Simulation summary

## CsRb2AuPb2Sn2 [Pmmn]
G0W0 with spin-orbit coupling results
theoretical band gap E_g: 1.1 eV

## ZnHfO3 [Pc]
r2SCAN results
ΔE_f: -2.9 eV per atom

## CuF2 (copper(II) fluoride) [P4_122, no. 91]
r2SCAN+rVV10 results
mass density: 4.71 g/cm3
E_coh per atom: 3.78 eV per atom
observed: CuF2 (P21/c): density 4.85 g/cm³, cohesive energy 3.55 eV per atom (heats of formation)

## PbPtO3 [Fd-3m]
r2SCAN results
bulk elastic modulus: 166 GPa

## Mo2Mn2C [Fd-3m, no. 227]
r2SCAN results
total magnetic moment per atom: 0.5 μB/atom

## Ag2ZnSb [I4/mmm, no. 139]
r2SCAN+rVV10 results
ΔE_f: 0.1 eV per atom

## Mg3O2Se [P4/mmm, no. 123]
PET-MAD, harmonic, on a structure that the potential relaxed and DFT didn't results
wavenumber of the lowest-lying q = 0 optical phonon computed with an ML potential (negative for an unstable mode): 16 cm-1
highest Γ-point phonon frequency without LO-TO splitting (machine-learning potential): 664 cm-1
lowest vibrational wavenumber among modes that double the unit cell (machine-learned force field, negative when imaginary): 9 cm-1
largest imaginary phonon frequency from a machine-learning potential (given as negative, 0 if none): 0 cm-1
MLIP maximum phonon frequency: 664 cm-1
MLIP-predicted mean phonon wavenumber: 322 cm-1

## Hg3IrO6 [Ia-3, no. 206]
a learned potential, on a structure that the potential relaxed and DFT didn't results
volume after relaxation with a machine-learning interatomic potential instead of DFT: 14.61 Å3/atom
energy of formation ΔE_f from a machine-learned interatomic potential at the geometry optimized with that potential rather than DFT: -0.422 eV per atom
ΔE_MLIP vs. competing phases (MLIP-relaxed, not DFT-relaxed): 127 meV/atom

## RbSrLuTeO6 [F-43m, no. 216]
r2SCAN results
total magnetic moment per atom: 0.0 μB/atom

## LaB3O6 (lanthanum metaborate) [C2/c, no. 15]
r2SCAN+rVV10 results
ΔE_f: -3.0 eV per atom

## Hf2TiO5 [Pnma, no. 62]
r2SCAN+U results
total magnetic moment per atom: 0.0 μB/atom

## CsGaPo2 [C2/c]
r2SCAN+rVV10 results
bulk elastic modulus: 18 GPa